Simulation summary

AuCu<sub>2</sub>Mg<sub>3</sub>Y<sub>3</sub> (P31m), neutral Au-on-Cu antisite, 27-atom cell, chemical potentials of the pure elements by DFT (r2SCAN) -> defect formation energy -1.66 eV
LaNiO<sub>2</sub> (P4/mmm), substitutional Ga on the Ni site, 1 out of 8 by DFT (r2SCAN) -> mean density of states in a window of roughly ±0.4 eV centred on E<sub>F</sub> 0.076 states/eV per atom, spin polarisation near the Fermi level -28.68 %, total magnetic moment per cell 1.3 Bohr magnetons, highest spin moment of any atom 1.111 Bohr magnetons
MoPt<sub>2</sub> (Immm), (100)-oriented surface, 6.9 Å thick film by rev-vdW-DF2 -> mean density of states in a window of roughly ±0.2 eV centred on E<sub>F</sub> 1.119 states/eV per atom
CoPt<sub>4</sub> (I4/m), (110)-oriented surface, 12.9 Å thick film by hybrid DFT (HSE06) (remark: doubtful) -> work function Φ 5.11 eV
ordered NaInAs<sub>0.75</sub>P<sub>0.25</sub> (P1) by DFT (PBEsol) -> isotropic aggregate V<sub>S</sub> 1.787 km/s, elastic-constant Debye temperature T<sub>D</sub> 200.5 K
AsSbSr<sub>2</sub>Zn (Cmc2<sub>1</sub>) by DFT (r2SCAN) -> cell volume per atom 30.2 Å^3/atom
Ag<sub>4</sub>O<sub>4</sub>Si (P4<sub>2</sub>/n) by DFT (r2SCAN) -> theoretical lowest direct bandgap 1.469 eV
TiNb6Ga (Amm2), Si substituting for Ga, 1 in 4 by DFT (PBEsol) -> mean density of states in a window of roughly ±0.4 eV centred on E<sub>F</sub> 1.017 states/eV per atom
AgInSeTe (Cc), (010)-oriented surface, 13.3 Å thick film by LAK -> electron affinity (EA) 4.21 eV
GaGeMn<sub>2</sub> (I4mm) by DFT (PBEsol) -> C13 110.3 GPa, C33 312.2 GPa, C44 103.9 GPa, highest spin moment of any atom 0.000 Bohr magnetons, Poisson's ratio (Voigt–Reuss–Hill average) 0.240, polycrystalline longitudinal sound velocity 6.208 km/s
PbCdSn2Se4 (P-1), neutral Cu interstitial, 32-atom cell by hybrid DFT (HSE06) -> theoretical maximum gap around the Fermi energy 0.667 eV, theoretical ε(lowest unoccupied) − ε(highest occupied) 0.000 eV
CoNi3 (P-6m2), (11-20) surface, 4.9 Å film by hybrid DFT (HSE06) -> theoretical band-gap energy 0.00 eV
Pt<sub>5</sub>Zn<sub>4</sub>Zr (P4/mmm), (110)-oriented surface, 6.1 Å thick film by hybrid DFT (HSE06) -> work function Φ 4.46 eV
KNaRu2O6 (C2/c), (001) surface, 13.7 Å film by PBEsol+DMFT (remark: not the ground state) -> theoretical band-gap energy 0.00 eV
Co<sub>4</sub>Ir<sub>5</sub> (I4/mmm), neutral N at an interstitial site, 27-atom cell, chemical potentials of the pure elements by MACE-MPA-0 (machine-learned potential) (remark: not the ground state) -> defect formation energy 1.02 eV
NO<sub>2</sub>Zr<sub>5</sub>, (110)-oriented slab, around 10 Å in thickness, indices relative to the ordered structure's axes, outermost O exchanged for Se by DFT (r2SCAN) -> work function Φ 3.40 eV
AsC<sub>2</sub>SnTa<sub>4</sub> (P-6m2), (11-20)-oriented surface, 4.9 Å thick film by hybrid DFT (HSE06) -> mean density of states in a window of roughly ±0.2 eV centred on E<sub>F</sub> 0.401 states/eV per atom
Pt<sub>11</sub>W<sub>3</sub> (Pm), neutral Pt vacancy (site 2 of 6), 28-atom host supercell by DFT (r2SCAN) -> mean outward NN displacement Δr around the defect -0.071 Å, maximum host-atom displacement 0.181 Å
Hg<sub>2</sub>STe<sub>2</sub>Zn (P3m1), (11-20)-oriented surface, 8.7 Å thick film by DFT (r2SCAN) -> theoretical lowest direct bandgap 1.234 eV
normal spinel Ga<sub>2</sub>MgO<sub>4</sub> by hybrid DFT (HSE06) -> bulk modulus K 189 GPa; vs measured: bulk modulus 192 GPa (spinel, single crystal, 298 K, derived from measured elastic stiffnesses)
Fe<sub>4</sub>NiPt<sub>4</sub> (I4/mmm) by DFT (LDA) -> net magnetization 1.44 μ_B/atom
AgS<sub>4</sub>SrTa (P2<sub>1</sub>/m), (100)-oriented surface, 11.8 Å thick film by rev-vdW-DF2 -> electron affinity (EA) 4.24 eV
ordered Cd<sub>0.25</sub>Hg<sub>0.5</sub>Zn<sub>0.25</sub>S (I-42m), (100)-oriented surface, 8.6 Å thick film by DFT (r2SCAN) -> electron affinity (EA) 5.24 eV
MgZn3Se4 (P-43m), neutral Mg vacancy, 32-atom cell by hybrid DFT (HSE06) (remark: doubtful) -> total magnetic moment per cell 0.250 Bohr magnetons, highest spin moment of any atom 0.033 Bohr magnetons